Computed values

Within r2SCAN, an O-enriched TiN(001)/a-Ta2O5/TiN(001) stack (+5.2 O/nm²) (interface index 2) (remark: one small model of the interface) is found to have an areal density of N-Ta bonds from electrode to oxide of 0.9 per nm², a mean length of N-Ta bonds from electrode to oxide of 2.81 Å, an areal density of Ti-O bonds from electrode to oxide of 10.3 per nm² and a mean length of Ti-O bonds from electrode to oxide of 1.81 Å.